With WC, we obtain for Nb3Mo3AgAl in Pmm2 a near-Fermi-level density of states (DOS, window half-width ≈ 0.2 eV) of 1.086 states/eV per atom.

Calculations on Sb2GaAs3 in I-4m2 (on the lattice of In2GaAs3) with PBEsol yield a near-Fermi-level density of states (DOS, window half-width ≈ 0.2 eV) of 0.455 states/eV per atom.

Calculations on Cr2ZrCN2 in #107 ((001) in-plane biaxial strain of -3.6%, no out-of-plane cell relaxation) with r2SCAN yield a near-Fermi-level density of states (DOS, window half-width ≈ 0.2 eV) of 0.434 states/eV per atom, a spin polarization around the Fermi energy of 61.55 %, a highest spin magnetic moment among all atomic sites of 2.746 Bohr magnetons, a strain energy of 59.13 meV/atom and a mean in-plane stress (negative in compression) of -27.30 GPa.

With PBE, we obtain for ordered W0.5Mo0.5Si2 in #65 a near-Fermi-level density of states (DOS, window half-width ≈ 0.2 eV) of 0.081 states/eV per atom.

With PBEsol, we obtain for NiCu2AuSn2 in I4mm (on the lattice of AgCu2AuSn2) a near-Fermi-level density of states (DOS, window half-width ≈ 0.2 eV) of 0.480 states/eV per atom, a direction-averaged ωp of 6.098 eV, an ωp (basal plane) of 6.296 eV, an ωp ∥ c of 5.681 eV, a directionally averaged resistivity–mean free path product of 9.955 10⁻¹⁶ Ω m² and an ab-plane ρ × λ of 9.450 10⁻¹⁶ Ω m².

Calculations on HfWCo in #69 ((100)-plane biaxial strain: +1.5%) with PBEsol yield a near-Fermi-level density of states (DOS, window half-width ≈ 0.2 eV) of 0.810 states/eV per atom and a mean in-plane stress (negative in compression) of 5.617 GPa.

Calculations on ordered CdSe0.5Te0.5 in #187 (P = 6 GPa) with PBEsol yield a near-Fermi-level density of states (DOS, window half-width ≈ 0.2 eV) of 0.158 states/eV per atom and an average band velocity magnitude at EF of 4.290 10⁵ m/s.

Calculations on ordered Ta0.4Nb0.6N in #38 with WC (remark: doubtful) yield a near-Fermi-level density of states (DOS, window half-width ≈ 0.2 eV) of 0.073 states/eV per atom.

With PW91, we obtain for ZnO in P42/mmc (remark: doubtful) a near-Fermi-level density of states (DOS, window half-width ≈ 0.2 eV) of 0.039 states/eV per atom.

Calculations on HfNbO4 in #115 with LDA yield a near-Fermi-level density of states (DOS, window half-width ≈ 0.2 eV) of 0.631 states/eV per atom.

Calculations on MoReSe4 in #187 with LDA yield a near-Fermi-level density of states (DOS, window half-width ≈ 0.2 eV) of 0.615 states/eV per atom.

With r2SCAN+D3(BJ), we obtain for VSe2 in #164 (P = 3 GPa) a near-Fermi-level density of states (DOS, window half-width ≈ 0.2 eV) of 0.746 states/eV per atom and an average band velocity magnitude at EF of 3.199 10⁵ m/s.

Calculations on CdInGe in F-43m with r2SCAN yield a near-Fermi-level density of states (DOS, window half-width ≈ 0.2 eV) of 0.544 states/eV per atom and an average band velocity magnitude at EF of 8.688 10⁵ m/s.

With r2SCAN, we obtain for Ti3IrSi4 in #6 ((001)-plane biaxial strain: +0.8%) a near-Fermi-level density of states (DOS, window half-width ≈ 0.2 eV) of 0.478 states/eV per atom, a strain energy of 1.380 meV/atom and a mean in-plane stress (negative in compression) of 2.087 GPa.

With PBEsol+SOC, we obtain for hexagonal ReB2 (+2% uniaxial deformation along [1-100]) a near-Fermi-level density of states (DOS, window half-width ≈ 0.2 eV) of 0.218 states/eV per atom.

Calculations on NiTi2 in #225 with PBEsol yield a near-Fermi-level density of states (DOS, window half-width ≈ 0.2 eV) of 1.795 states/eV per atom, a shear modulus (VRH average) of 12.03 GPa, an isotropic Young's modulus in the Voigt–Reuss–Hill (VRH) scheme of 34.99 GPa, a single-crystal elastic constant C11 of 164.9 GPa, a single-crystal elastic constant C12 of 111.2 GPa and a single-crystal elastic constant C44 of 6.54 GPa.